Calculated properties

Compound	Theory	Remark	E$_m$ of the Sc–vacancy complex on Rh sites [eV]
Sc diffusion in fcc Rh (bulk)	PBEsol	the same calculation in r2SCAN missed its lab check	1.93